[r²SCAN-D4/SMD//B3LYP-D4] breaking of the Si-N bond in a cluster model of SiCN, Si(CH2SiH3)(OH)2-NHSiH3, by H3PO4 with H3O⁺ participation in the aqueous phase, reactants plus 3 explicit H2O, preformed etchant complex conc. 1 M, associative mechanism (remark: this method missed its lab check; the change with temperature is unreliable; ωB97M-V's Si-N barriers are far below those from measured etch rates): log10(k_Eyring/s⁻¹) per bond at 80 °C with 1 mol/L pre-associated etchant = 4.9, log10(k_Eyring/s⁻¹) per bond at 160 °C with 1 mol/L pre-associated etchant = 4.2
[r²SCAN-D4/SMD//B3LYP-D4] the aqueous cleavage of the Si-C bond of Si(OH)3-CH2Si(OH)3 (a cluster model of SiC or SiCO) by water, 3 further explicit waters, in pure water, associative path (remark: this method missed its lab check; the change with temperature is unreliable): log10 of the reaction rate per bond in 1/s from the Eyring equation for pure water at 80 °C = -11.9, log10 of the reaction rate per bond in 1/s from the Eyring equation for pure water at 160 °C = -9.2
[PBE0-D3(BJ)/SMD//B3LYP-D4] the aqueous cleavage of the Si-O bond of Si(CH3)(OH)2-OH (a cluster model of a low-k organosilicate) by water (helped by H3PO4), 3 further explicit waters, etchant at 1 mol/L, associative path (remark: this method missed its lab check; the change with temperature is unreliable): log10 of the reaction rate per bond in 1/s from the Eyring equation at 80 °C with 1 M etchant = -0.6, log10 of the reaction rate per bond in 1/s from the Eyring equation at 160 °C with 1 M etchant = -0.1
[ωB97M-V/C-PCM//B3LYP-D4] hydrolytic cleavage of the silicon–oxygen bond of the SiO2 model compound Si(OH)3-OSiH3 facilitated by aqueous H3PO4, microsolvated by 3 extra waters, 1 mol/L etchant, associative route (remark: this method missed its lab check): log10 of the reaction rate per bond in 1/s from the Eyring equation at 25 °C with 1 M etchant = -2.2